{"compound": "C16H6F10N2", "space_group": "P-1", "method": "r2SCAN+rVV10", "theoretical bandgap [eV]": 2.53}
{"compound": "PuSb4O12", "space_group": "Im-3", "method": "r2SCAN+U", "theoretical bandgap [eV]": 2.49}
{"compound": "K2Ga2Sn", "space_group": "I4/mmm", "method": "HSE06", "theoretical bandgap [eV]": 0.00}
{"compound": "Sc3I7Cl", "space_group": "Cm, No. 8", "method": "r2SCAN+rVV10", "theoretical bandgap [eV]": 0.00}
{"compound": "Zr3TiZn8", "space_group": "P3m1, No. 156", "method": "r²SCAN", "theoretical bandgap [eV]": 0.00}
{"compound": "MgNi3(P2O7)2", "space_group": "P21/c, No. 14", "method": "r2SCAN+U", "theoretical bandgap [eV]": 4.06}
{"compound": "BaLaPt", "space_group": "P-3m1, No. 164", "method": "r2SCAN+rVV10", "theoretical bandgap [eV]": 0.00}
{"compound": "Li7Nb8O24", "space_group": "P1, No. 1", "method": "HSE06", "theoretical bandgap [eV]": 2.18}
{"compound": "Ra2CrN3", "space_group": "P-1, No. 2", "method": "r²SCAN", "theoretical bandgap [eV]": 0.85}
{"compound": "Cs2NiPuO6", "space_group": "C2/m", "method": "r2SCAN+U", "theoretical bandgap [eV]": 0.79}
{"compound": "Sr2CdBiSb", "space_group": "Cmc21", "method": "HSE06", "theoretical bandgap [eV]": 0.70}
{"compound": "Ta2O5", "space_group": "P2/m, No. 10", "method": "HSE06", "theoretical bandgap [eV]": 3.89, "experimental value": "Ta2O5 (phase not stated): band gap = 4.2 eV (300 K)"}
{"compound": "TaNb3Mo", "space_group": "Cm", "method": "r²SCAN", "theoretical bandgap [eV]": 0.00}
{"compound": "KVP2O7", "space_group": "P21/c, No. 14", "method": "HSE06", "theoretical bandgap [eV]": 3.23}
{"compound": "MnZrSe4", "space_group": "P2/m, No. 10", "method": "HSE06", "theoretical bandgap [eV]": 0.15}
{"compound": "Fr4O5Te", "space_group": "I4, No. 79", "method": "HSE06", "theoretical bandgap [eV]": 3.11}